Calculated properties

Crystal	Case	Functional	Remark	Lowest principal value of the elastic dipole tensor for q = +2, EF = E_VBM (positive = expansive) [eV]	Middle eigenvalue of the elastic dipole tensor, charge state +2, EF at the valence band maximum (positive for lattice expansion) [eV]	Largest principal value of the elastic dipole tensor in charge state +2 with the Fermi level at the VBM (positive for lattice expansion) [eV]
zinc-blende InP	In-site Si adjacent to interstitial H, most favourable atomic arrangement for each defect charge	r²SCAN	the pair may not be bound	-1.5	-1.1	3.2